DFT results

compound	space group	case	theory	remark	result
Ce2MgNi2	P4/mbm	-	PBEsol	-	density of states within about 0.2 eV of the Fermi energy 1.835 states/eV per atom
potassium hexafluoroplatinate(V) (KPtF6)	R-3m	(11-20) face, 11.4 Å thick film	HSE06	doubtful: the cells may be in different spin or electronic states, so their differences needn't come from the stated change	density of states within about 0.2 eV of the Fermi energy 0.453 states/eV per atom
Sc2Ti2Ge2N	I4/mmm	(100) surface, 6.0 Å film	r2SCAN	-	density of states within about 0.2 eV of the Fermi energy 0.918 states/eV per atom
Al3Ni5	Pbam	(100) face, 7.4 Å thick film	r2SCAN	-	density of states within about 0.2 eV of the Fermi energy 0.569 states/eV per atom
Ag4Al5	P-1	(100) face, 8.1 Å thick film	HSE06	doubtful	density of states within about 0.2 eV of the Fermi energy 0.334 states/eV per atom
BaNi2Si	P6_3/mmc	-	PBEsol	-	density of states within about 0.2 eV of the Fermi energy 0.759 states/eV per atom; Hill shear modulus 29.80 GPa; VRH Young's modulus 79.55 GPa; C11 170.6 GPa; C12 65.98 GPa; C13 36.83 GPa
Co2FePt	P4mm	-	r2SCAN	-	density of states within about 0.2 eV of the Fermi energy 0.780 states/eV per atom; mean magnitude of the group velocity on the Fermi surface 3.606 10⁵ m/s; near-EF spin polarization -64.13 %; largest on-site spin moment 3.037 Bohr magnetons
Heusler AlPd2Ti	-	-	HISS	-	density of states within about 0.2 eV of the Fermi energy 0.609 states/eV per atom; mean magnitude of the group velocity on the Fermi surface 4.641 10⁵ m/s
Fe3C-type Pt3Si	-	(100) face, 11.0 Å thick film	r2SCAN+rVV10	-	density of states within about 0.2 eV of the Fermi energy 0.425 states/eV per atom
Sc3Ru2PdIn3	P-62m	(10-10) surface, 19.8 Å film	HSE06	-	density of states within about 0.2 eV of the Fermi energy 0.532 states/eV per atom
Ag5Al3	-	(100) film, about 9 Å thick ({103} on the underlying tetragonal axes), with Pd for the outermost Ag	r2SCAN	doubtful	density of states within about 0.2 eV of the Fermi energy 0.366 states/eV per atom
Al2Ba3Ge2	Immm	-	HSE06	-	density of states within about 0.2 eV of the Fermi energy 0.270 states/eV per atom
LuSn2	-	(001) film, about 8 Å thick	LDA	-	density of states within about 0.2 eV of the Fermi energy 0.526 states/eV per atom
In3LaSc2	P4/mmm	(101) face, 10.3 Å thick film	v2-sregTM	-	density of states within about 0.2 eV of the Fermi energy 0.845 states/eV per atom
Ag3CaGa3	P2_1/m	(010) face, 8.7 Å thick film	PBEsol	doubtful	density of states within about 0.2 eV of the Fermi energy 0.417 states/eV per atom
Hf4Ru5Sn	P4/mmm	(110) surface, 9.1 Å film	HSE06	doubtful	density of states within about 0.2 eV of the Fermi energy 0.388 states/eV per atom